SevenNet-0 (machine-learned potential) predicts that trigonal TaZr<sub>2</sub>C<sub>2</sub>N (space group No. 156) has a minimum optical phonon frequency ω<sub>min</sub> at the Γ point (imaginary modes negative) of 89.73 cm-1.
MACE-MPA-0 (machine-learned potential) predicts that tetragonal Al<sub>3</sub>AgFe<sub>2</sub> (space group No. 123) has a minimum optical phonon frequency ω<sub>min</sub> at the Γ point (imaginary modes negative) of 77.24 cm-1.
r2SCAN gives rhombohedral Ga<sub>5</sub>N<sub>2</sub>PAs<sub>2</sub> (space group No. 160) a minimum optical phonon frequency ω<sub>min</sub> at the Γ point (imaginary modes negative) of 49.89 cm-1.
MACE-MPA-0 (machine-learned potential) gives rhombohedral Cu<sub>2</sub>NiCo<sub>4</sub> (space group No. 160) a minimum optical phonon frequency ω<sub>min</sub> at the Γ point (imaginary modes negative) of 61.11 cm-1.